ZrSSe (Se-Zr-S from the top) on ZrS2 in the AbC BcA stacking, sites labeled bottom to top, uppercase for anions and lowercase for cations, strained to the same lattice parameter; LDA (remark: not checked against measurements); ΔE relative to AbC AbC stacking 39.76 meV per unit cell; vdW gap d_vdW (atomic plane to atomic plane) 2.955 Å; electrostatic potential difference (vacuum above minus vacuum below) -47.0 mV; interlayer C-mode frequency (rigid-layer approximation) 7.8 1/cm; rigid-layer LBM frequency 36.4 1/cm
a bilayer of PtSSe (Se-Pt-S from the bottom) on PtSe2 in AbC BcA stacking, sites lettered from the bottom, anions in capitals, strained to a common lattice; LDA (remark: not checked against measurements); ΔE relative to AbC AbC stacking 68.22 meV per unit cell; vdW gap d_vdW (atomic plane to atomic plane) 2.975 Å; electrostatic potential difference (vacuum above minus vacuum below) -662.2 mV; interlayer C-mode frequency (rigid-layer approximation) 12.4 1/cm; rigid-layer LBM frequency 28.5 1/cm
parallel bilayer of CdI2-type CaCl2 with its upper layer shifted 1/6 of the cell's long diagonal from AbC CaB stacking, stacking letters run upward from the bottom, anion sites capitalized, AbC AbC falls at 1/3; r2SCAN+rVV10 (remark: not checked against measurements); ΔE relative to AbC AbC stacking 38.74 meV per unit cell; vdW gap d_vdW (atomic plane to atomic plane) 3.434 Å
bilayer of ZrSSe (Se-Zr-S from the bottom) on ZrSSe (S-Zr-Se from the bottom) in AbC CaB stacking, stacking order: bottom → top, anions: uppercase; rev-vdW-DF2 (remark: not checked against measurements; sensitive to the choice of valence shells); ΔE relative to AbC AbC stacking 91.73 meV per unit cell; vdW gap d_vdW (atomic plane to atomic plane) 3.603 Å
PtSe2/MgCl2 heterostructure (PtSe2 bottom, MgCl2 top), layers parallel, AbC CaB stacking, sites labeled bottom to top, uppercase for anions and lowercase for cations, strained to the same lattice parameter; rev-vdW-DF2 (remark: not checked against measurements; sensitive to the choice of valence shells); ΔE relative to AbC AbC stacking 52.77 meV per unit cell; vdW gap d_vdW (atomic plane to atomic plane) 3.746 Å
a parallel bilayer of CdI2-type ZnBr2 on ZrS2 in AbC CaB stacking, sites lettered from the bottom, anions in capitals, strained to a common lattice; HSE06-D3(BJ) on r2SCAN+rVV10 geometries (remark: not checked against measurements; sensitive to the layer spacing, which this method didn't relax); ΔE relative to AbC AbC stacking 87.33 meV per unit cell
parallel bilayer of MgI2 in AbC CaB stacking, stacking order: bottom → top, anions: uppercase; rev-vdW-DF2 (remark: not checked against measurements; sensitive to the choice of valence shells); ΔE relative to AbC AbC stacking 69.93 meV per unit cell; vdW gap d_vdW (atomic plane to atomic plane) 4.168 Å
a parallel bilayer of CdI2-type ZnBr2 in AbC CaB stacking, sites lettered from the bottom, anions in capitals; HSE06-D3(BJ) on r2SCAN+rVV10 geometries (remark: not checked against measurements; sensitive to the layer spacing, which this method didn't relax); ΔE relative to AbC AbC stacking 66.75 meV per unit cell
parallel bilayer of CdBr2 in AbC CaB stacking, stacking order: bottom → top, anions: uppercase; r2SCAN+rVV10 (remark: not checked against measurements); ΔE relative to AbC AbC stacking 61.28 meV per unit cell; vdW gap d_vdW (atomic plane to atomic plane) 3.860 Å
bilayer of BiTeI (Te-Bi-I from the bottom) in AbC BcA stacking, stacking order: bottom → top, anions: uppercase; r2SCAN+rVV10 (remark: not checked against measurements); ΔE relative to AbC AbC stacking 6.50 meV per unit cell; electrostatic potential difference (vacuum above minus vacuum below) -798.8 mV; net electron gain of the top layer from the bottom layer 0.97 ×10¹² cm⁻²
heterobilayer of PtSSe atop HfS2 obtained from AbC CaB stacking by shifting the upper layer 5/6 of the cell's long diagonal, S-Pt-Se from the bottom, sites lettered from the bottom, anions upper-case, strained to a shared lattice, AbC AbC at 1/3; r2SCAN+rVV10 (remark: not checked against measurements); ΔE relative to AbC AbC stacking 60.78 meV per unit cell; vdW gap d_vdW (atomic plane to atomic plane) 3.377 Å; electrostatic potential difference (vacuum above minus vacuum below) 745.4 mV
bilayer of BiTeBr (Br-Bi-Te from the bottom) on BiTeBr (Te-Bi-Br from the bottom) in AbC BcA stacking, stacking order: bottom → top, anions: uppercase; rev-vdW-DF2 (remark: not checked against measurements; sensitive to the choice of valence shells); ΔE relative to AbC AbC stacking 2.98 meV per unit cell; vdW gap d_vdW (atomic plane to atomic plane) 2.968 Å